Calculated properties

* near-interfacial O_i defect in an a-Al2O3/a-InGa3Zn2O8 stack, 6.9 Å into the amorphous InGa3Zn2O8 from interface 2, bonded to 2 O at charge +2, bonded to 1 Ga + 2 In at charge -2: HSE06 hybrid DFT (remark: one site in one model) total spin magnetization in charge state 0 0.00 μ_B, nearest-neighbour distance of the O atom (O–O), q = 0 1.437 angstrom, q_IAO(O), charge state 0 -0.42 e
* amorphous In-Ga-Zn oxide (In:Ga:Zn = 5:1:6), In atom (bonded to 6 O; 3.99 Å from the defect) at an O vacancy holding one H (charge -1; as H on metal; the missing O was bonded to 2 In and 2 Zn; nearest metals Zn at 1.8 Å, In at 1.9 Å, In at 1.9 Å, Zn at 2.5 Å and Zn at 3.1 Å): r2SCAN meta-GGA (remark: such values missed their lab check, which had only other elements; a learned potential made the glass; the structure isn't a minimum in HSE06; metals trap two of the electrons, and in HSE06 such forms are almost never as stable as charge +1) ¹¹⁵In quadrupole coupling C_Q (eQV_zz/h) -147 MHz, EFG asymmetry parameter η 0.53
* GaMe3 adsorbed on GaN(0001), with three Cl for every four top Ga atoms, coverage 0.95 per nm², intact: ωB97M-V//r2SCAN+rVV10 (remark: not checked against measurements; partly dissociated, with a bond stretched by over 18%; the slab has an unscreened polarization field; at best metastable, as a reacted form is lower in r2SCAN+rVV10; a bond of the surface opens) adsorption energy, negative when adsorption is favourable -0.82 eV
* interstitial Au in amorphous HfSiO4, charge +1, Fermi level at mid-gap, mean over cells' lowest sites: HSE06 on r2SCAN geometries (remark: not checked against measurements; a learned potential made the glass) incorporation energy relative to an isolated Au atom -1.35 eV